Simulation summary

LAK on r²SCAN geometries run on amorphous indium-zinc oxide (5:1 In:Zn), H atom (of a hydroxyl; nearest O at 0.971 and 2.45 Å; its O has In at 2.24 Å (which has 6 O), In at 2.37 Å (6 O), In at 2.46 Å (6 O)) at interstitial H (charge +1; as a hydroxyl; nearest metals In at 2.7 Å, Zn at 2.7 Å, In at 2.8 Å, In at 2.9 Å and In at 3.2 Å) (remark: such values missed their lab check, which had only other elements; a learned potential made the glass; includes a lasting rearrangement of the glass) finished: ²H quadrupole coupling constant C_Q = 0.292 MHz, quadrupolar asymmetry parameter ηQ = 0.02
LAK on r²SCAN geometries run on amorphous In-Ga-Zn-O (In:Ga:Zn = 1:2:1), H atom (of a hydroxyl; nearest O at 0.990 and 1.73 Å; its O has Ga at 1.95 Å (which has 5 O), Zn at 1.97 Å (4 O)) at interstitial H (charge +1; as a hydroxyl; nearest metals Zn at 2.2 Å, Zn at 2.6 Å, Ga at 2.7 Å, Ga at 2.8 Å and In at 2.9 Å) (remark: such values missed their lab check, which had only other elements; a learned potential made the glass) finished: ²H quadrupole coupling constant C_Q = 0.210 MHz, quadrupolar asymmetry parameter ηQ = 0.05
HSE06 on r²SCAN geometries run on amorphous In-Ga-Zn-O (In:Ga:Zn = 2:1:2), H atom (neighbours Zn at 1.60 Å (which has 3 O), Ga at 1.77 Å (4 O); nearest O at 2.37 and 2.58 Å) at interstitial H (charge -1; as H on metal; nearest metals Zn at 1.6 Å, Ga at 1.8 Å, In at 2.8 Å, In at 3.1 Å and In at 3.3 Å) (remark: such values missed their lab check, which had only other elements; a learned potential made the glass; usually not the lowest form at this charge) finished: ²H quadrupole coupling constant C_Q = 0.066 MHz, quadrupolar asymmetry parameter ηQ = 0.42
r2SCAN run on amorphous In2O3, H atom (neighbours In at 1.85 Å (which has 5 O); nearest O at 2.69 and 2.76 Å) at interstitial H (charge -1; as H on metal; nearest metals In at 1.9 Å, In at 2.8 Å, In at 2.8 Å, In at 3.1 Å and In at 3.5 Å) (remark: such values missed their lab check, which had only other elements; a learned potential made the glass; usually not the lowest form at this charge) finished: ²H quadrupole coupling constant C_Q = 0.041 MHz, quadrupolar asymmetry parameter ηQ = 0.16
LAK on r²SCAN geometries run on amorphous In-Ga-Zn-O (In:Ga:Zn = 5:1:6), H atom (neighbours Ga at 1.68 Å (which has 4 O), In at 2.17 Å (4 O); nearest O at 2.59 and 2.62 Å) at an O vacancy holding two H (charge +2; as one H on metal and a hydroxyl; the missing O was bonded to 2 In and 1 Ga; nearest metals Ga at 1.8 Å, In at 2.3 Å, In at 2.4 Å, Zn at 3.4 Å and Zn at 3.7 Å) (remark: such values missed their lab check, which had only other elements; a learned potential made the glass) finished: ²H quadrupole coupling constant C_Q = 0.063 MHz, quadrupolar asymmetry parameter ηQ = 0.21
r2SCAN run on amorphous In-Ga-Zn-O (In:Ga:Zn = 2:1:3), H atom (neighbours Zn at 1.67 Å (which has 3 O), Zn at 1.69 Å (4 O); nearest O at 2.57 and 2.69 Å) at interstitial H (charge -1; as H on metal; nearest metals Zn at 1.7 Å, Zn at 1.7 Å, Zn at 2.5 Å, Zn at 2.7 Å and In at 3.0 Å) (remark: such values missed their lab check, which had only other elements; a learned potential made the glass; usually not the lowest form at this charge; includes a lasting rearrangement of the glass; the sign means little, as η is near 1) finished: ²H quadrupole coupling constant C_Q = 0.045 MHz, quadrupolar asymmetry parameter ηQ = 0.89
HSE06 on r²SCAN geometries run on amorphous In-Ga-Zn-O (In:Ga:Zn = 10:1:1), H atom (of a hydroxyl; nearest O at 0.992 and 1.73 Å; its O has In at 2.19 Å (which has 6 O), In at 2.20 Å (4 O)) at interstitial H (charge -1; as a hydroxyl; nearest metals In at 2.7 Å, In at 2.8 Å, In at 2.8 Å, In at 3.0 Å and In at 3.0 Å) (remark: such values missed their lab check, which had only other elements; a learned potential made the glass; metals trap two of the electrons, and in HSE06 such forms are almost never as stable as charge +1; includes a lasting rearrangement of the glass) finished: ²H quadrupole coupling constant C_Q = 0.214 MHz, quadrupolar asymmetry parameter ηQ = 0.06
LAK on r²SCAN geometries run on amorphous In-Ga-Zn-O (In:Ga:Zn = 2:3:1), H atom (neighbours Zn at 1.60 Å (which has 3 O), Zn at 1.77 Å (4 O); nearest O at 2.74 and 2.78 Å) at interstitial H (charge -1; as H on metal; nearest metals Zn at 1.6 Å, Zn at 1.8 Å, In at 2.6 Å, Ga at 3.1 Å and Ga at 3.4 Å) (remark: such values missed their lab check, which had only other elements; a learned potential made the glass; usually not the lowest form at this charge; includes a lasting rearrangement of the glass) finished: ²H quadrupole coupling constant C_Q = 0.055 MHz, quadrupolar asymmetry parameter ηQ = 0.66
HSE06 on r²SCAN geometries run on amorphous gallium-zinc oxide (1:5 Ga:Zn), H atom (neighbours Zn at 1.70 Å (which has 2 O), Zn at 2.04 Å (3 O), Zn at 2.05 Å (5 O); nearest O at 2.50 and 2.55 Å) at an O vacancy with one H 2.4 Å away (charge -1; as H on metal; the missing O was bonded to 4 Zn; the metals nearest to the vacant site are Zn at 1.6 Å, Zn at 1.6 Å, Zn at 1.8 Å, Zn at 2.3 Å and Zn at 3.2 Å) (remark: such values missed their lab check, which had only other elements; a learned potential made the glass; the structure isn't a minimum in HSE06; it may ionize in a larger cell; metals trap two of the electrons, and in HSE06 such forms are almost never as stable as charge +1) finished: ²H quadrupole coupling constant C_Q = 0.045 MHz, quadrupolar asymmetry parameter ηQ = 0.22
HSE06 on r²SCAN geometries run on amorphous In-Zn oxide (In:Zn = 2:1), H atom (neighbours In at 1.89 Å (which has 4 O), In at 2.08 Å (5 O); nearest O at 2.67 and 2.85 Å) at an O vacancy holding one H (charge +1; as H on metal; the missing O was bonded to 3 In and 1 Zn; nearest metals In at 2.0 Å, Zn at 2.2 Å, In at 2.2 Å, In at 2.7 Å and Zn at 3.3 Å) (remark: such values missed their lab check, which had only other elements; a learned potential made the glass) finished: ²H quadrupole coupling constant C_Q = 0.042 MHz, quadrupolar asymmetry parameter ηQ = 0.49
r2SCAN run on amorphous indium-gallium oxide (2:1 In:Ga), H atom (neighbours In at 1.86 Å (which has 6 O), In at 2.11 Å (3 O); nearest O at 2.47 and 2.62 Å) at an O vacancy with one H 2.6 Å away (charge -1; as H on metal; the missing O was bonded to 2 In and 1 Ga; the metals nearest to the vacant site are In at 1.4 Å, In at 1.9 Å, Ga at 2.2 Å, In at 3.4 Å and In at 3.4 Å) (remark: such values missed their lab check, which had only other elements; a learned potential made the glass; metals trap two of the electrons, and in HSE06 such forms are almost never as stable as charge +1) finished: ²H quadrupole coupling constant C_Q = 0.040 MHz, quadrupolar asymmetry parameter ηQ = 0.19
r2SCAN run on amorphous indium-zinc oxide (1:3 In:Zn), H atom (of a hydroxyl; nearest O at 0.969 and 2.70 Å; its O has Zn at 1.97 Å (which has 4 O), Zn at 2.07 Å (4 O), In at 2.27 Å (5 O)) at interstitial H (charge +1; as a hydroxyl; nearest metals Zn at 2.4 Å, Zn at 2.5 Å, Zn at 2.7 Å, In at 2.8 Å and Zn at 3.0 Å) (remark: such values missed their lab check, which had only other elements; a learned potential made the glass) finished: ²H quadrupole coupling constant C_Q = 0.296 MHz, quadrupolar asymmetry parameter ηQ = 0.03